DFT results

Q: What does DFT (PBE) give for rutile O₂Sn (space group P4₂/mnm) (under uniaxial strain of +1.5% in the [001] direction)?
A: The computed energy gap is 0.53 eV.
In the lab, unstrained O2Sn (P42/mnm) shows a band gap of 3.5 eV (approximate).

Task: estimate the HSEsol result for AlAs₂Ga (space group P4̄m2) (remark: doubtful: the step to a band edge, which was taken from another method's bands, may not hold here).
Answer: computed energy gap 1.92 eV

Task: estimate the hybrid DFT (HSE06) result for O₆Si₂Ti (space group C222) (P2 ordering, 67% unlike pairs).
Answer: computed energy gap 5.80 eV

Q: What does PBE+D3 give for BaSnNCl (space group R3m)?
A: The computed energy gap is 1.53 eV.

Task: estimate the r2SCAN+rVV10 result for CSi (space group F4̄3m) (with the lattice vectors of GeC).
Answer: computed energy gap 1.75 eV
When unstrained CSi (3C, F-43m) is measured, the band gap is 2.36 eV (approximate).

Task: estimate the DFT (r2SCAN) result for Se₈Sn₃Zr (space group P3̄m1).
Answer: computed energy gap 0.57 eV

Q: What does DFT (PBEsol) give for AsBFeNi (space group Pm) (external pressure of 6 GPa)?
A: The computed energy gap is 0.00 eV.

Task: estimate the hybrid DFT (HSE06) result for CuLi₂NaSe₄Ti (space group P4̄2m) (external pressure of 2 GPa).
Answer: computed energy gap 2.57 eV

Q: What does hybrid DFT (HSE06) give for CeOSe (space group F4̄3m)?
A: The computed energy gap is 1.97 eV.

Task: estimate the GW (G0W0@PBE) result for OSn (space group Cmc2₁).
Answer: computed energy gap 1.69 eV
Experiment gives OSn (P4/nmm) a band gap of 0.7 eV (indirect, approximate).

Task: estimate the PBE0 result for Cl₂F₂Ti (space group Cmmm) (+1% biaxial strain parallel to (010), zero out-of-plane strain).
Answer: computed energy gap 3.36 eV

Task: estimate the DFT (r2SCAN) result for a sheet of PtTe2.
Answer: computed energy gap 0.89 eV

Q: What does DFT (PBEsol) give for In₃Ni (space group P6₃/mmc)?
A: The computed energy gap is 0.00 eV.

Q: What does DFT (PBE) give for K₃NbSe₉Ta₂ (space group P4/mmm)?
A: The computed energy gap is 0.00 eV.

Q: What does hybrid DFT (HSE06) give for Zn2TeSe (space group P-6m2) (at 3 GPa)?
A: The computed energy gap is 0.57 eV.
In experiments on ZnSe0.5Te0.5 (alloy, F-43m) at ambient pressure, the band gap is 2.12 eV.

Task: estimate the GW (G0W0@PBE) result for Al₂GaSb₃ (space group P3m1) (under uniaxial strain of +1.2% in the [0001] direction).
Answer: computed energy gap 0.84 eV

Q: What does WC give for FeIrNi₂ (space group Fm3̄m) (remark: doubtful)?
A: The computed energy gap is 0.00 eV.

Task: estimate the HSEsol result for GeO₄Ti (space group P312) (+1% biaxial strain parallel to (0001), zero out-of-plane strain).
Answer: computed energy gap 5.64 eV

Q: What does MS2 give for In2GaSb3 (space group P3m1)?
A: The computed energy gap is 0.00 eV.

Q: What does hybrid DFT (HSE06) give for Sn2ZrS5Se (space group P3m1)?
A: The computed energy gap is 1.32 eV.

Q: What does hybrid DFT (HSE06) give for Ge₂SbScTe₅ (space group P3m1) (+2.4% biaxial strain parallel to (0001), zero out-of-plane strain)?
A: The computed energy gap is 0.68 eV.

Task: estimate the PBE+D3 result for BiSb₃Se₆ (space group R3m).
Answer: computed energy gap 0.00 eV

Task: estimate the HSE06@PBE result for BN (space group Fmm2) (-3.6% (010) biaxial strain).
Answer: computed energy gap 4.81 eV
When unstrained BN (hexagonal, P63/mmc) is measured, the band gap is 6.4 eV (approximate).

Q: What does DFT (PBE) give for CdGa₄O₈Zn (space group F4̄3m) (external pressure of 7.5 GPa)?
A: The computed energy gap is 2.31 eV.